[r²SCAN] In3ZnRh4 (P4/mmm, No. 123): average interband contribution to Im(ε) in the 800–2500 nm range = 23
[r²SCAN] Pt5Ni4 (I4/mmm, No. 139): ratio of absorption cross-section to particle volume for a small sphere suspended in water at wavelengths of 400 to 700 nm = 14 μm²/μm³, ratio of absorption cross-section to particle volume for a small sphere suspended in water at wavelengths of 700 to 1350 nm = 2.7 μm²/μm³